OH-terminated α-cristobalite SiO₂(101) with 4.9 single Si-OH groups per nm², band of the bend of OH bonded to In (mixed with the torsion of OH bonded to Si; the lower in wavenumber of 2 such; one mode per cell) at the reacting site after the step In-O-H* + HfCl4 → In-O-HfCl3* + HCl (earlier: InMe3 binds at O-H and loses Me as CH4, then H2O replaces the grafted group's Me with OH, releasing CH4 (twice)), 1.6 nm² cell / GGA-PBEsol (remark: not checked against measurements; another conformer than in r2SCAN+rVV10; the product may have lower forms; rough, from few k-points) / total in-plane IR intensity per cell (both components added) 72 km/mol
amorphous indium gallium zinc oxide with an atomic ratio of In:Ga:Zn = 10:1:1, 60 In atoms, defect-free, quenched sample 5 / LAK on r2SCAN geometries (remark: such values missed their lab check, which had only other elements; a learned potential made the glass) / absolute indium-115 quadrupolar coupling C_Q averaged over all indium atoms 195 MHz / mean absolute ¹¹⁵In C_Q of the 31 InO5 sites 209 MHz / mean absolute ¹¹⁵In C_Q of the 29 InO6 sites 181 MHz
the aqueous cleavage of the Ti-O bond of Ti(OH)2F-OTi(OH)3 (a cluster model of TiO2) by HCl, 3 further explicit waters, etchant at 1 mol/L, its parts already together, a path on which the metal first binds the new group / ωB97M-V/SMD//B3LYP-D4 (remark: this method missed its lab check; a lower path may exist; the metal has fewer neighbors than in many solids, so may react far more easily than its film; the metal may hold too few waters; ωB97M-V's barriers on metals are below measured ones; forms with a further bridge, which can be much lower, were left out) / gas-phase electronic contribution to ΔG‡ at 25 °C 74.9 kJ mol⁻¹ / continuum solvation contribution to ΔG‡ at 25 °C -25.1 kJ mol⁻¹ / thermal enthalpy component of the free energy barrier at 25 °C 0.9 kJ mol⁻¹ / contribution of the entropy of activation to ΔG‡ at 25 °C (−TΔS‡) -2.4 kJ mol⁻¹
bimolecular gas-phase exchange NbI₅ + SiH₂Cl₂ → NbHI₄ + SiHCl₂I / ωB97X-D3(BJ) / activation entropy at 298 K and 1 bar relative to the separated reactants on the singlet surface -187.7 J/(mol K) / zero-point energy correction to the activation enthalpy from separated reactants (singlet pathway) 2.6 kJ mol⁻¹
Si3≡Si• dangling bond near the SiO₂/Si(001) interface, 0.7 Å into the Si from interface 2, total charge -1, reaction: Si-H + H in a bond of the channel → bare Si + H2 / HSE (remark: one path at one site in one model; the bonds that change differ from those named; this method missed its lab check) / energy of the initial state relative to the neutral dangling bond alone, H2 in the gas and an electron at the conduction edge of Si -0.10 eV / energy of the transition state relative to the neutral dangling bond alone, H2 in the gas and an electron at the conduction edge of Si 0.74 eV / energy of the final state relative to the neutral dangling bond alone, H2 in the gas and an electron at the conduction edge of Si -0.25 eV
reaction of the F⁻ anion with GaCl₂(H₂O)–NHGa(OH)₂(H₂O) (model compound for GaN) that cleaves the Ga–N linkage in water, 3 further explicit waters, etchant at 1 mol/L, a path on which the metal first binds the new group / LC-ωPBE-D3(BJ)/SMD//B3LYP-D4 (remark: this method missed its lab check; the change with temperature is unreliable; the metal has fewer neighbors than in many solids, so may react far more easily than its film; the metal may hold too few waters; ωB97M-V's barriers on metals are below measured ones; forms with a further bridge, which can be much lower, were left out) / log10(k_Eyring/s⁻¹) per bond at 80 °C with 1 mol/L etchant 2.1
an extra Zr atom in hydrogenated amorphous silicon nitride (SiN:H) with 20% H, charge +3, mean over cells' lowest sites / r²SCAN (remark: this method missed its lab check; the glass is a bond-switching model) / shortest Zr–X distance (X = any atom) 2.18 Å
ZrC (zirconium monocarbide) (space group No. 225), chromium impurity atoms dissolved, rich limits set by the pure elements or spontaneous vacancies, ignoring other compounds / optB86b-vdW on r2SCAN geometries (remark: the same calculation in r2SCAN missed its lab check; this route is in doubt) / equilibrium activation energy for diffusion by the Zr vacancy mechanism, relative to its most stable site (Zr-rich limit) 11.30 eV / equilibrium E_a for Zr-vacancy-assisted diffusion from the ground-state site, C-rich 10.11 eV
otherwise adsorbate-free InP(110) surface, reaction Al(CH3)2* → AlCH3* + CH3* (decomposition of an adsorbed fragment; the group's CH3 moves to a surface In atom that is bonded to its site, and its Al atom bonds to a surface P atom that is two bonds from its site) at two bonded surface atoms (In-CH3 and P-Al(CH3)2), 1.47 nm² cell / RPBE//r2SCAN+rVV10 (remark: r2SCAN+rVV10 missed its lab check on barriers; the surface rearranged as it relaxed) / E_a from the start of the path 0.69 eV / reverse activation barrier E_a(rev) 0.17 eV
protolytic elimination of HBr from Ta(OH)₃Br₂ + H₂O to form Ta(OH)₄Br in the gas phase / CCSD(T)//ωB97X-D3(BJ) (remark: the same calculation in ωB97M-V missed its lab check on activation energies; its basis overbinds saddles with such heavy atoms, so the barrier is probably too low) / 298 K enthalpy of the transition structure for elementary step 1 of 2 on the singlet PES relative to infinitely separated reactants -11.4 kJ mol⁻¹
polar orthorhombic (Pca21) Hf0.5Zr0.5O2 with Ga on 12.5% of the cation sites and compensating vacancies on 3.12% of the O sites, (001) film at -2% biaxial strain, one quasi-random Hf14Zr14Ga4O62 cell, uniform polarization reversal with the polar and spacer layers swapping roles / r2SCAN+rVV10 (remark: this method missed its lab check; real films switch at far lower fields) / homogeneous-switching coercive field from the path's steepest slope, forward 10.0 MV/cm / ideal coercive field from the steepest point of the switching energy profile, backward 24.3 MV/cm
Si–Si bond cleavage by aqueous OH⁻ at the (111)-like Si(OH)-Si corner site of the H-terminated Si10 cage cluster, 3 further explicit waters, etchant at 1 mol/L, associative path / r2SCAN-D4/SMD//B3LYP-D4 (remark: this method missed its lab check) / free energy of activation ΔG_act (25 °C, max. rise from reactants or any prior minimum) 62.7 kJ mol⁻¹ / log10(k_Eyring/s⁻¹) per bond at 25 °C with 1 mol/L etchant 1.8
amorphous In-Zn-O with In:Zn = 1:1, O atom (bonded to 2 In and 2 Zn; 2.60 Å from the defect) at interstitial H (charge -1; as H on metal; nearest metals In at 1.8 Å, In at 1.9 Å, Zn at 2.9 Å, Zn at 3.0 Å and Zn at 3.2 Å) / LAK on r2SCAN geometries (remark: such values missed their lab check; a learned potential made the glass; usually not the lowest form at this charge) / oxygen-17 quadrupolar coupling C_Q 1.39 MHz
amorphous indium gallium zinc oxide with an atomic ratio of In:Ga:Zn = 1:3:6, Ga atom (bonded to 5 O; to 4 O without the defect; 2.96 Å from the defect) at interstitial H (charge -1; as a hydroxyl; nearest metals Zn at 2.4 Å, Zn at 2.4 Å, Ga at 2.6 Å, In at 2.7 Å and Ga at 3.0 Å) / HSE06 on r2SCAN geometries (remark: such values missed their lab check; a learned potential made the glass; metals trap two of the electrons, and in HSE06 such forms are almost never as stable as charge +1; includes a lasting rearrangement of the glass) / ⁷¹Ga quadrupole coupling C_Q (eQV_zz/h) -21.7 MHz
anatase titania, Co at the Ti position (Co_Ti), net spin 2 μB at charge +1 and 1 μB at charge 0 / r²SCAN (remark: the same atoms are lower as another defect; such values missed their lab check) / structural relaxation energy of the q = +1 state from the atomic positions of the q = 0 state 0.58 eV / dimensionless Huang–Rhys coupling constant S for the defect relaxing in charge state +1 from its charge 0 geometry 12 / effective phonon energy ħΩ in charge state +1, along the +1/0 configuration coordinate 33 meV / structural relaxation energy of the q = 0 state from the atomic positions of the q = +1 state 0.83 eV / dimensionless Huang–Rhys coupling constant S for the defect relaxing in charge state 0 from its charge +1 geometry 16 / effective phonon energy ħΩ in charge state 0, along the +1/0 configuration coordinate 44 meV
bare tetragonal SrTiO3(001), SrO-ended, ordered monolayer of the carboxylic acid C7H6O2 (R-COOH → RCOO* + H*, R = phenyl, H* on a surface anion), 4.95 molecules per nm², 3 per cell / BEEF-vdW on rev-vdW-DF2 geometries (remark: not checked against measurements) / reaction energy per molecule relative to the uncoated surface and gas-phase molecules (negative = favorable) -1.94 eV
MoO2(acac)2 adsorbed on Mo(321) precovered with 9.0 NH per nm², 1.67 nm² cell, acac: acetylacetonate / r2SCAN+rVV10//rev-vdW-DF2 (remark: the same calculation in rev-vdW-DF2 missed its lab check on clean surfaces; the layer rearranges into a higher form than its reference, and a lower one may exist; the search may have missed a lower arrangement of the layer) / E_ad (negative = bound) -4.41 eV
C solutes at the coherent Σ3 (112) twin, tilt axis [1-10], in bcc W, interstitial, 8.13 solute atoms per nm² / PBEsol+SOC + Landauer transport (remark: the same calculation in r2SCAN missed its lab check on pure metals' clean boundaries; may not be converged) / ΔRA relative to the clean boundary 0.51 fΩ m² / specific resistance 1.70 fΩ m² / mean electron reflectance 57.0 % / areal Landauer conductance 0.3357 ×10¹⁵ S/m²
amorphous indium gallium zinc oxide with an atomic ratio of In:Ga:Zn = 1:1:4, In atom (bonded to 6 O; 3.56 Å from the defect) at an O vacancy holding one H (charge -1; as H on metal; the missing O was bonded to 1 Ga and 2 Zn; nearest metals Zn at 1.4 Å, Ga at 1.8 Å, Zn at 2.0 Å, Zn at 3.4 Å and In at 3.6 Å) / r²SCAN (remark: such values missed their lab check, which had only other elements; a learned potential made the glass; it may ionize in a larger cell; metals trap two of the electrons, and in HSE06 such forms are almost never as stable as charge +1) / ¹¹⁵In C_Q -120 MHz / EFG asymmetry parameter η 0.59
near-interfacial Zn_i defect in an a-Al₂O₃/a-InGaZn₄O₇ stack, 6.9 Å into the amorphous InGaZn4O7 from interface 2, bonded to 4 O at charge +2 / HISS (remark: one site in one model; shallow levels aren't counted; includes a wider rearrangement of the stack; the defect moves or rebonds away from this site) / stable charge q between the valence and conduction band edges of a-InGaZn₄O₇ 2 e
β-Si3N4 (space group P63/m), Al on Si's site next to C on Si's site, net spin 1 μB at charge 0 and 0 μB at charge -1, in a metastable form at charge 0 / DD-r2SCAN / configuration coordinate displacement ΔQ for the 0/-1 transition 1.18 amu^½ Å / largest atomic displacement between the 0 and -1 charge states 0.12 Å
fourth transition structure for aqueous-phase cleavage of Si-O in SiF₃-OSiH₃ by H₃PO₄, as a cluster model of SiO₂, 1 further explicit water, etchant at 1 mol/L, associative path; at this point: H transfer / ωB97M-V/SMD//B3LYP-D4 / Wiberg bond order (WBO) of the silicon–oxygen bond to the leaving group 0.36 / IAO atomic charge at the Si centre 1.97 e / IAO charge on the leaving O -0.81 e
rutile stannic oxide (space group No. 136), Ta at the Sn position complexed with Zn at the Sn position (Ta_Sn–Zn_Sn), charge 0, spin 1/2, about Cs symmetry, nucleus: Sn with 6 O at 2.05 to 2.08 Å, 4.8 Å from the atom with the most spin, mean of 2 alike / HSE (remark: the isotropic part lacks core polarization) / isotropic component of the tin-119 hyperfine tensor 12.3 MHz / A_dip(¹¹⁹Sn) (A∥ = A_iso + 2A_dip) -0.81 MHz
the aqueous cleavage of the Si-P bond of SiF3-PH2 (a cluster model of phosphorus-doped silicon) by HF2⁻, 3 further explicit waters, etchant at 1 mol/L, associative path / r2SCAN-D4/SMD//B3LYP-D4 (remark: this method missed its lab check; the change with temperature is unreliable; rough, as its top isn't a saddle) / log10(k_Eyring/s⁻¹) per bond at 80 °C with 1 mol/L etchant 7.0